{"formula": "TiSi2(131) surface step SiH3Cl(ad) → SiH3(ad) + Cl(ad) (Strukturbericht C54, Si/Ti-terminated, cell edges a < b < c)", "xc": "harmonic transition-state theory on optB88-vdW//rev-vdW-DF2", "remark": "the same calculation in rev-vdW-DF2 missed its lab check on barriers; it probably has a faster way to split", "log10 of the forward rate constant in s⁻¹ at 200 °C": 10.8, "log10 of the forward rate constant in s⁻¹ at 300 °C": 11.1, "log10 of the forward rate constant in s⁻¹ at 400 °C": 11.4, "log10(k_rev/s⁻¹) at 300 °C, per site at unit coverages": 1.3, "log10 of the reactive uptake coefficient per gas-surface collision at T = 300 °C": 0.0}
{"formula": "reaction Ru(tmm)(CO)3* → Ru(CO)3* + tmm* on Ru(0001) precovered with 5.0 O per nm²", "case": "1.59 nm² cell, tmm: trimethylenemethane", "xc": "harmonic transition-state theory on RPBE//rev-vdW-DF2", "remark": "DFT didn't follow the whole path; may be too fast, as any rise to the separated fragments isn't counted", "log10 of the forward rate constant in s⁻¹ at 200 °C": 4.7, "log10 of the forward rate constant in s⁻¹ at 300 °C": 6.1, "log10 of the forward rate constant in s⁻¹ at 400 °C": 7.1, "base-10 logarithm of the reaction probability per incident gas molecule at 300 °C, if not blocked by the layer": -11.9}
{"formula": "the reaction Al(Me-amd)(CH3)2* → Al(CH3)2* + Me-amd* on Al/Ni-terminated NiAl(110)", "case": "Me-amd: N,N'-dimethylacetamidinate", "xc": "harmonic transition-state theory on RPBE//rev-vdW-DF2", "remark": "the reactant is unbound in this method, so this means little", "log10 of the forward rate constant in s⁻¹ at 200 °C": 10.4, "log10 of the forward rate constant in s⁻¹ at 300 °C": 10.9, "log10 of the forward rate constant in s⁻¹ at 400 °C": 11.3}
{"formula": "loss of one F atom from adsorbed NbF4 to the surface, forming NbF3* and F*, on Si-terminated NbSi2(10-12)", "xc": "harmonic transition-state theory on RPBE//rev-vdW-DF2", "remark": "the surface itself rearranges", "log10 of the forward rate constant in s⁻¹ at 200 °C": 5.6, "log10 of the forward rate constant in s⁻¹ at 300 °C": 6.8, "log10 of the forward rate constant in s⁻¹ at 400 °C": 7.6, "log10(k_rev/s⁻¹) at 300 °C, per site at unit coverages": 7.6}
{"formula": "NH3* + O* → NH2* + OH* on W(110)", "xc": "harmonic transition-state theory on optB88-vdW//rev-vdW-DF2", "remark": "the same calculation in rev-vdW-DF2 missed its lab check on barriers; a lower minimum lies just before the saddle", "log10(kf/s⁻¹) at 200 °C, per site at unit coverages": 2.6, "log10(kf/s⁻¹) at 300 °C, per site at unit coverages": 4.3, "log10(kf/s⁻¹) at 400 °C, per site at unit coverages": 5.5}
{"formula": "elementary step Al(N(CH3)2)3* + TaBr5* → Al(N(CH3)2)3Br* + TaBr4* over Al3Ta(110) with Al termination", "xc": "harmonic transition-state theory on optB88-vdW//rev-vdW-DF2", "remark": "the same calculation in rev-vdW-DF2 missed its lab check on barriers", "log10(kf/s⁻¹) at 200 °C, per site at unit coverages": 2.3, "log10(kf/s⁻¹) at 300 °C, per site at unit coverages": 4.3, "log10(kf/s⁻¹) at 400 °C, per site at unit coverages": 5.6, "log10(k_rev/s⁻¹) at 300 °C, per site at unit coverages": -1.6}
{"formula": "reaction NiCp(NO)* → Ni(Cp)* + NO* on Si-terminated NiSi2(111)", "xc": "harmonic transition-state theory on RPBE//rev-vdW-DF2", "log10 of the forward rate constant in s⁻¹ at 200 °C": 9.0, "log10 of the forward rate constant in s⁻¹ at 300 °C": 9.8, "log10 of the forward rate constant in s⁻¹ at 400 °C": 10.3, "log10 of the reactive uptake coefficient per gas-surface collision at T = 300 °C": -6.2}
{"formula": "ZnCl + H → Zn + HCl (all species adsorbed on Ni(111))", "xc": "harmonic transition-state theory on r2SCAN+rVV10//rev-vdW-DF2", "remark": "the same calculation in rev-vdW-DF2 missed its lab check on barriers; no saddle was found on the path", "log10(kf/s⁻¹) at 200 °C, per site at unit coverages": -5.4, "log10(kf/s⁻¹) at 300 °C, per site at unit coverages": -1.8, "log10(kf/s⁻¹) at 400 °C, per site at unit coverages": 0.8, "log10(k_rev/s⁻¹) at 300 °C, per site at unit coverages": 11.8}
{"formula": "Al(CH3)2(a) + MoO2Cl2(a) → Al(CH3)2Cl(a) + MoO2Cl(a) on a Mo(321) surface", "xc": "harmonic transition-state theory on optB88-vdW//rev-vdW-DF2", "remark": "the same calculation in rev-vdW-DF2 missed its lab check on barriers; the barrier may be too low, as DFT didn't follow the whole path; a much lower path may exist", "log10(kf/s⁻¹) at 200 °C, per site at unit coverages": -6.9, "log10(kf/s⁻¹) at 300 °C, per site at unit coverages": -3.4, "log10(kf/s⁻¹) at 400 °C, per site at unit coverages": -1.0, "log10(k_rev/s⁻¹) at 300 °C, per site at unit coverages": -2.6}
{"formula": "CH2CH* + O* → CH2C* + OH* on Ir(211)", "xc": "harmonic transition-state theory on RPBE//rev-vdW-DF2", "log10(kf/s⁻¹) at 200 °C, per site at unit coverages": -7.2, "log10(kf/s⁻¹) at 300 °C, per site at unit coverages": -3.7, "log10(kf/s⁻¹) at 400 °C, per site at unit coverages": -1.3, "log10(k_rev/s⁻¹) at 300 °C, per site at unit coverages": -2.0}
{"formula": "TaN(10-11) surface reaction Ta(NH)Cl3* → TaNCl3* + H* (ε phase, N-terminated slab)", "xc": "harmonic transition-state theory on optB88-vdW//rev-vdW-DF2", "remark": "the same calculation in rev-vdW-DF2 missed its lab check on barriers", "log10 of the forward rate constant in s⁻¹ at 200 °C": 6.6, "log10 of the forward rate constant in s⁻¹ at 300 °C": 7.8, "log10 of the forward rate constant in s⁻¹ at 400 °C": 8.7, "log10(k_rev/s⁻¹) at 300 °C, per site at unit coverages": -2.2}
{"formula": "elementary step SiFI2* + * → SiI2* + F* on tetragonal WSi2(112) with Si termination", "xc": "harmonic transition-state theory on r2SCAN+rVV10//rev-vdW-DF2", "remark": "the same calculation in rev-vdW-DF2 missed its lab check on barriers; the surface itself rearranges", "log10 of the forward rate constant in s⁻¹ at 200 °C": 1.4, "log10 of the forward rate constant in s⁻¹ at 300 °C": 3.3, "log10 of the forward rate constant in s⁻¹ at 400 °C": 4.7}